Calculated properties

PBEsol run on Zn2Ba4PNAs2 (Pm) finished: conduction-band effective mass = 0.31 m0
r2SCAN run on ordered LiIn0.5Ga0.5SeTe (P1) finished: conduction-band effective mass = 0.18 m0
HSE06 run on HgNaN3O6 (R3) (remark: doubtful: two programs disagree under PBEsol) finished: conduction-band effective mass = 0.44 m0
r2SCAN run on Zn7Se6Te (R3m) finished: conduction-band effective mass = 0.12 m0
mBJ run on double perovskite YBa2SbO6, [110], [001] shear strain component = +6.75% (remark: doubtful) finished: conduction-band effective mass = 0.54 m0
HSE06 run on Rb3KCu2Sb2 (Pm) finished: conduction-band effective mass = 0.25 m0
LDA run on C6H11NSe5 (P1) finished: conduction-band effective mass = 2.25 m0
HLE16 run on KAlO2 (Pbca), -0.8% biaxial strain in the (001) plane finished: conduction-band effective mass = 0.53 m0
r²SCAN+rVV10 run on ordered Al0.8In0.2P0.4Sb0.6 (Imm2) finished: conduction-band effective mass = 0.38 m0
LDA run on CdI2-type SnSe2, -0.75% (10-10) biaxial strain finished: conduction-band effective mass = 0.33 m0; vs measured: unstrained SnSe2 (trigonal, P-3m1): electron mass 2.9 m_e (density-of-states)
rVV10 run on C18H12Br4 (P-1), -1.2% biaxial strain in the (001) plane (remark: doubtful) finished: conduction-band effective mass = 0.57 m0
HSE06 run on AuScSr2O6 (Fm-3m) (remark: doubtful: the result may have an error that comes from the set-up or the analysis) finished: conduction-band effective mass = 0.50 m0
r2SCAN run on ZnTe (P6_422), under 6 GPa finished: conduction-band effective mass = 0.24 m0; vs measured: ZnTe (F-43m) at ambient pressure: electron mass 0.12 m_e (average weighted mass)
PBEsol run on Li2SiTeO6 (R3) finished: conduction-band effective mass = 0.65 m0
LDA run on 2H-MoTe2 (P63/mmc), +1.5% biaxial strain in the (11-20) plane, other dimensions held (remark: doubtful) finished: conduction-band effective mass = 0.47 m0
r²SCAN+D3(BJ) run on CTe2 (Pbcn) (remark: doubtful) finished: conduction-band effective mass = 0.70 m0
r²SCAN-L run on COS (R3m), at 1.5 GPa finished: conduction-band effective mass = 1.67 m0
PBEsol run on perovskite KZnF3 (Pm-3m), +1.2% biaxial strain in the (110) plane finished: conduction-band effective mass = 0.44 m0
HSE06 run on TlKI2 (R-3m), under 8 GPa finished: conduction-band effective mass = 0.69 m0
HSE06 run on BaTa2Se2S4 (Cm), at 2 GPa finished: conduction-band effective mass = 1.10 m0
PBEsol run on FeMg2H6 (Fm-3m) finished: conduction-band effective mass = 0.87 m0
rVV10 run on C10H7F2N3O (P-1), under 1.5 GPa (remark: doubtful) finished: conduction-band effective mass = 8.76 m0
PBEsol run on RhC6N6H3 (P-31m), -2.4% (0001) biaxial strain (remark: doubtful) finished: conduction-band effective mass = 1.92 m0
HSE06+D3 run on CF5NS2 (P-1), +2% (100) biaxial strain (remark: doubtful: the cell may not be fully relaxed) finished: conduction-band effective mass = 4.40 m0